Relaxed structures from a DFT study of HCHO adsorbed on Ru(0001) precovered with 11.8 F per nm²

They can include metastable forms and reference structures, such as a clean host or a free molecule. Learned potentials proposed many of the starting structures, and made any amorphous part.

A slab (CF12H2ORu64), relaxed in rev-vdW-DF2 with the first 32 atoms held:
80
Lattice="10.8425 0 0 -5.4212 9.3898 0 0 0 25" pbc="T T F"
Ru 0 1.565 6
Ru 2.711 1.565 6
Ru 5.421 1.565 6
Ru 8.132 1.565 6
Ru -1.355 3.912 6
Ru 1.355 3.912 6
Ru 4.066 3.912 6
Ru 6.777 3.912 6
Ru -2.711 6.26 6
Ru 0 6.26 6
Ru 2.711 6.26 6
Ru 5.421 6.26 6
Ru -4.066 8.607 6
Ru -1.355 8.607 6
Ru 1.355 8.607 6
Ru 4.066 8.607 6
Ru 1.355 0.783 8.138
Ru 4.066 0.783 8.138
Ru 6.777 0.783 8.138
Ru 9.487 0.783 8.138
Ru 0 3.13 8.138
Ru 2.711 3.13 8.138
Ru 5.421 3.13 8.138
Ru 8.132 3.13 8.138
Ru -1.355 5.477 8.138
Ru 1.355 5.477 8.138
Ru 4.066 5.477 8.138
Ru 6.777 5.477 8.138
Ru -2.711 7.825 8.138
Ru 0 7.825 8.138
Ru 2.711 7.825 8.138
Ru 5.421 7.825 8.138
Ru 0.009 1.559 10.275
Ru 2.703 1.57 10.261
Ru 5.426 1.571 10.262
Ru 8.13 1.569 10.27
Ru -1.351 3.909 10.277
Ru 1.366 3.909 10.272
Ru 4.066 3.919 10.312
Ru 6.777 3.902 10.264
Ru -2.702 6.263 10.262
Ru -0.007 6.257 10.27
Ru 2.706 6.261 10.264
Ru 5.413 6.266 10.264
Ru -4.07 8.608 10.315
Ru -1.358 8.601 10.261
Ru 1.355 8.608 10.311
Ru 4.065 8.612 10.265
Ru 4.092 0.761 12.3
Ru 9.48 0.798 12.323
Ru 6.767 0.881 12.333
Ru 0.007 3.134 12.327
Ru 8.155 3.181 12.308
Ru -1.386 5.435 12.31
Ru 1.343 5.468 12.319
Ru 6.744 5.498 12.299
Ru 4.042 5.554 12.323
Ru -2.625 7.783 12.349
Ru -0.084 7.782 12.326
Ru 2.795 7.776 12.337
Ru 5.347 7.811 12.325
Ru 1.391 0.858 12.362
Ru 2.664 3.064 12.357
Ru 5.501 3.072 12.357
F 1.412 8.57 13.745
F 4.115 3.957 13.779
F -4.074 8.554 13.784
F 2.067 1.969 14.039
F 6.578 2.237 13.998
F -2.237 4.364 14.018
F 4.001 7.082 13.968
F -1.345 7.167 13.989
F 4.287 0.615 14.193
F 9.39 0.676 14.231
F 1.452 5.559 14.245
F 6.419 5.695 14.179
O -0.09 2.997 14.422
H -0.316 4.827 15.313
C -0.262 3.733 15.389
H -0.339 3.251 16.38

A slab (CF12H2ORu64), relaxed in rev-vdW-DF2 with the first 32 atoms held:
80
Lattice="10.8425 0 0 -5.4212 9.3898 0 0 0 25" pbc="T T F"
Ru 0 1.565 6
Ru 2.711 1.565 6
Ru 5.421 1.565 6
Ru 8.132 1.565 6
Ru -1.355 3.912 6
Ru 1.355 3.912 6
Ru 4.066 3.912 6
Ru 6.777 3.912 6
Ru -2.711 6.26 6
Ru 0 6.26 6
Ru 2.711 6.26 6
Ru 5.421 6.26 6
Ru -4.066 8.607 6
Ru -1.355 8.607 6
Ru 1.355 8.607 6
Ru 4.066 8.607 6
Ru 1.355 0.783 8.138
Ru 4.066 0.783 8.138
Ru 6.777 0.783 8.138
Ru 9.487 0.783 8.138
Ru 0 3.13 8.138
Ru 2.711 3.13 8.138
Ru 5.421 3.13 8.138
Ru 8.132 3.13 8.138
Ru -1.355 5.477 8.138
Ru 1.355 5.477 8.138
Ru 4.066 5.477 8.138
Ru 6.777 5.477 8.138
Ru -2.711 7.825 8.138
Ru 0 7.825 8.138
Ru 2.711 7.825 8.138
Ru 5.421 7.825 8.138
Ru -0.001 1.565 10.273
Ru 2.714 1.562 10.272
Ru 5.422 1.561 10.277
Ru 8.136 1.566 10.268
Ru -1.355 3.908 10.274
Ru 1.353 3.908 10.293
Ru 4.067 3.91 10.281
Ru 6.784 3.908 10.296
Ru -2.707 6.261 10.278
Ru -0.001 6.261 10.274
Ru 2.711 6.259 10.276
Ru 5.425 6.261 10.285
Ru -4.063 8.608 10.275
Ru -1.354 8.607 10.277
Ru 1.353 8.608 10.274
Ru 4.069 8.612 10.291
Ru 1.347 0.792 12.328
Ru 4.062 0.835 12.327
Ru 6.783 0.785 12.329
Ru 9.486 0.777 12.33
Ru -0.003 3.123 12.344
Ru 2.719 3.118 12.325
Ru 5.422 3.129 12.325
Ru 8.14 3.126 12.34
Ru -1.356 5.47 12.328
Ru 1.349 5.486 12.317
Ru 4.06 5.48 12.334
Ru 6.78 5.474 12.327
Ru -2.759 7.802 12.328
Ru 0.054 7.791 12.335
Ru 2.701 7.825 12.318
Ru 5.436 7.826 12.334
F -1.343 8.598 13.818
F 4.03 2.217 13.947
F 2.613 4.63 13.923
F 5.582 4.605 13.931
F -3.97 7.147 13.948
F 4.062 7.173 13.916
F 1.227 7.09 13.954
F 9.461 0.577 14.232
F 6.646 0.716 14.221
F 1.451 0.76 14.24
F 8.058 3.182 14.247
F -1.367 5.626 14.232
O 0.205 3.368 14.395
H -1.06 2.138 15.419
C -0.299 2.93 15.43
H 0.058 3.367 16.379

A slab (CF12H2ORu64), relaxed in rev-vdW-DF2 with the first 32 atoms held:
80
Lattice="10.8425 0 0 -5.4212 9.3898 0 0 0 25" pbc="T T F"
Ru 0 1.565 6
Ru 2.711 1.565 6
Ru 5.421 1.565 6
Ru 8.132 1.565 6
Ru -1.355 3.912 6
Ru 1.355 3.912 6
Ru 4.066 3.912 6
Ru 6.777 3.912 6
Ru -2.711 6.26 6
Ru 0 6.26 6
Ru 2.711 6.26 6
Ru 5.421 6.26 6
Ru -4.066 8.607 6
Ru -1.355 8.607 6
Ru 1.355 8.607 6
Ru 4.066 8.607 6
Ru 1.355 0.783 8.138
Ru 4.066 0.783 8.138
Ru 6.777 0.783 8.138
Ru 9.487 0.783 8.138
Ru 0 3.13 8.138
Ru 2.711 3.13 8.138
Ru 5.421 3.13 8.138
Ru 8.132 3.13 8.138
Ru -1.355 5.477 8.138
Ru 1.355 5.477 8.138
Ru 4.066 5.477 8.138
Ru 6.777 5.477 8.138
Ru -2.711 7.825 8.138
Ru 0 7.825 8.138
Ru 2.711 7.825 8.138
Ru 5.421 7.825 8.138
Ru 5.426 1.549 10.28
Ru 0.006 1.561 10.274
Ru 2.715 1.563 10.278
Ru 8.138 1.558 10.28
Ru -1.352 3.913 10.283
Ru 1.355 3.912 10.278
Ru 4.055 3.906 10.281
Ru 6.784 3.91 10.281
Ru -2.701 6.264 10.278
Ru 0.007 6.26 10.29
Ru 2.699 6.266 10.278
Ru 5.424 6.272 10.283
Ru -4.062 8.609 10.277
Ru -1.35 8.602 10.288
Ru 1.355 8.607 10.288
Ru 4.066 8.608 10.284
Ru 1.371 0.785 12.321
Ru 4.064 0.806 12.337
Ru 9.502 0.778 12.33
Ru -0.008 3.117 12.338
Ru 5.407 3.141 12.295
Ru 8.118 3.109 12.33
Ru -1.371 5.466 12.328
Ru 4.084 5.475 12.297
Ru 6.777 5.462 12.31
Ru 0.008 7.822 12.324
Ru 2.74 7.808 12.343
Ru 6.793 0.817 12.358
Ru 2.698 3.147 12.355
Ru 1.39 5.438 12.353
Ru -2.748 7.816 12.351
Ru 5.439 7.821 12.359
F 5.443 0.027 13.909
F 3.874 2.235 13.945
F -2.626 4.659 13.929
F 5.363 4.701 13.921
F -1.373 7.04 13.909
F 1.37 7.013 13.917
F 7.143 2.152 13.987
F 2.272 4.44 14.023
F 4.056 7.306 13.953
F -4.068 7.424 13.983
F 1.539 0.736 14.238
F 9.451 0.717 14.252
O -0.233 3.416 14.403
H 0.366 1.768 15.441
C -0.073 2.776 15.443
H -0.38 3.267 16.384

A slab (CF12H2ORu64), relaxed in rev-vdW-DF2 with the first 32 atoms held:
80
Lattice="10.8425 0 0 -5.4212 9.3898 0 0 0 25" pbc="T T F"
Ru 0 1.565 6
Ru 2.711 1.565 6
Ru 5.421 1.565 6
Ru 8.132 1.565 6
Ru -1.355 3.912 6
Ru 1.355 3.912 6
Ru 4.066 3.912 6
Ru 6.777 3.912 6
Ru -2.711 6.26 6
Ru 0 6.26 6
Ru 2.711 6.26 6
Ru 5.421 6.26 6
Ru -4.066 8.607 6
Ru -1.355 8.607 6
Ru 1.355 8.607 6
Ru 4.066 8.607 6
Ru 1.355 0.783 8.138
Ru 4.066 0.783 8.138
Ru 6.777 0.783 8.138
Ru 9.487 0.783 8.138
Ru 0 3.13 8.138
Ru 2.711 3.13 8.138
Ru 5.421 3.13 8.138
Ru 8.132 3.13 8.138
Ru -1.355 5.477 8.138
Ru 1.355 5.477 8.138
Ru 4.066 5.477 8.138
Ru 6.777 5.477 8.138
Ru -2.711 7.825 8.138
Ru 0 7.825 8.138
Ru 2.711 7.825 8.138
Ru 5.421 7.825 8.138
Ru 0.007 1.569 10.271
Ru 2.708 1.566 10.273
Ru 5.428 1.569 10.273
Ru 8.129 1.567 10.272
Ru -1.35 3.909 10.304
Ru 1.355 3.906 10.271
Ru 4.071 3.909 10.299
Ru 6.777 3.906 10.27
Ru -2.704 6.263 10.27
Ru -0.003 6.261 10.272
Ru 2.718 6.262 10.27
Ru 5.419 6.261 10.271
Ru -4.061 8.604 10.295
Ru -1.355 8.6 10.273
Ru 1.36 8.605 10.29
Ru 4.068 8.6 10.27
Ru 1.35 0.796 12.322
Ru 4.071 0.779 12.321
Ru 6.776 0.783 12.315
Ru 9.487 0.777 12.318
Ru 2.689 3.125 12.325
Ru 8.1 3.119 12.325
Ru -1.362 5.51 12.323
Ru 1.359 5.481 12.321
Ru 4.063 5.496 12.318
Ru 6.775 5.479 12.322
Ru -0.002 7.824 12.316
Ru 2.748 7.802 12.339
Ru 5.41 7.821 12.315
Ru 0.073 3.089 12.36
Ru 5.484 3.099 12.357
Ru -2.662 7.791 12.355
F -1.296 3.869 13.839
F 4.113 3.861 13.861
F -1.369 7.04 13.944
F -4.008 8.594 13.877
F 1.416 8.591 13.912
F 1.342 2.358 13.953
F 6.775 2.361 13.95
F 4.054 7.056 13.951
F 4.08 0.776 14.227
F 9.49 0.768 14.238
F 1.367 5.491 14.23
F 6.772 5.482 14.229
H 2.319 8.898 16.05
H 4.061 8.159 16.161
C 3.303 8.865 16.578
O 8.951 0.155 17.544
